BEEF-vdW gives B2 RuNb a DOS within ~0.2 eV of EF of 1.733 states/eV per atom and an average vF of 3.068 10⁵ m/s.
HSE12s predicts that MoCs2F6 (space group P-3m1, No. 164) has a maximum site-projected spin moment of 1.741 Bohr magnetons.
GGA-PBEsol predicts that FeTaScGe2 (space group C2/m, No. 12) (on the lattice of ScZrFeGe2) has a theoretical band gap of 0.00 eV.
v2-sregTM predicts that In6PSb5 (space group Pmmm, No. 47) has an index of refraction at 193 nm of 0.350.
r2SCAN+D3(BJ) gives Pt3TiS3Se5 (space group P3m1, No. 156) an elastic tensor component C44 of 18.82 GPa and a Hill-averaged Poisson ratio of 0.230.
PET-OMAD-S (machine-learned potential) predicts that ZnHg2Mg2Te5 (space group R3m, No. 160) (R3m order with 0% unlike pairs) has a volume per atom of 32.8 A^3/atom.
GGA-PBEsol gives RuLa2LiO6 (space group C2/m, No. 12) (-3.6% biaxial strain in the (001) plane) a magnetization M of 0.30 μ_B/atom.
r2SCAN meta-GGA gives ZnBe3STe3 (space group R3m, No. 160) a modulus of rigidity (Hill average) of 40.28 GPa, a Young's modulus (Voigt–Reuss–Hill average) of 99.59 GPa, an elastic tensor component C11 of 121.9 GPa, an elastic tensor component C12 of 34.83 GPa and an elastic tensor component C13 of 30.74 GPa.
SevenNet-0+D3(BJ) (machine-learned potential) gives C28H26Si2 (space group P-1, No. 2) a formation energy from the elements of -0.04 eV atom⁻¹.
r2SCAN meta-GGA predicts that Ca3SeTe2 (space group P-3m1, No. 164) (on the lattice of Ca3STe2) has an elastic tensor component C13 of 34.97 GPa, an elastic tensor component C33 of 82.48 GPa, an elastic tensor component C44 of 40.43 GPa, a Hill-averaged Poisson ratio of 0.241, a longitudinal acoustic velocity (polycrystalline average) of 4.639 km/s and a transverse sound velocity vt of the polycrystalline aggregate of 2.708 km/s.
EAM (force field) gives Cu2Ni7 (space group C2/m, No. 12) a compression modulus of 169 GPa.
r2SCAN meta-GGA predicts that Ga2S2Se (space group R-3m, No. 166) has a theoretical band gap of 0.00 eV.
M05-2X predicts that Mg2SiGeP2As2 (space group C2) (C2 order with 67% unlike pairs) has a theoretical band gap of 3.92 eV.
HSE06 hybrid DFT predicts that Al2Ag2NiRhTi2 (space group F222, No. 22) has a theoretical band gap of 0.00 eV.
GGA-PBEsol predicts that BaMn2As2 (space group I4/mmm) (+2% biaxial strain in the (100) plane) has a magnetization M of 0.00 μ_B/atom.
PBEsol+DMFT predicts that InAgRuMg (space group P-42m, No. 111) has a theoretical band gap of 0.00 eV.
MACE-MPA-0 (machine-learned potential) predicts that Mn5P3 (space group I4/mcm, No. 140) has a compression modulus of 131 GPa.
SevenNet-0 (machine-learned potential) gives AuLiH2 (space group R-3m, No. 166) a volume per atom of 10.1 A^3/atom.
SCAN gives PtNbTaS6 (space group Cm, No. 8) a DOS within ~0.2 eV of EF of 0.422 states/eV per atom.
r2SCAN meta-GGA gives Co4SrBaP8 (space group P4/mmm, No. 123) (+2% biaxial strain in the (001) plane) a lattice strain perpendicular to the (001) planes of -1.302 %.
SOGGA predicts that Pt4Rh2NiAl7 (space group C2/m) has a theoretical band gap of 0.00 eV.
rev-vdW-DF2 predicts that Nb2PdSe6 (space group C2/m, No. 12) (-1.5% biaxial strain in the (100) plane) has a volume per atom of 21.2 A^3/atom.
Experimentally, unstrained AgGaTe2 (chalcopyrite, I-42d) has a = 6.301, c = 11.96 Å (298 K) and a density of 5.96 g/cm³. HSE06 hybrid DFT predicts that chalcopyrite silver gallium telluride (-1% uniaxial strain along [110]) has an a-axis lattice constant of 6.342 Å, a unit-cell edge length c of 12.22 Å, a crystal density of 5.846 g/cc, a mean distance to the closest neighbouring atom of 2.676 Å, a shortest Te nearest-neighbour distance of 2.638 Å and a longest Te bond length in the first coordination shell of 2.793 Å.
MACE-MPA-0 (machine-learned potential) predicts that GaPd6Mg (space group P4/mmm, No. 123) (remark: without LO-TO splitting) has a highest optical phonon frequency at Γ of 234 cm^-1.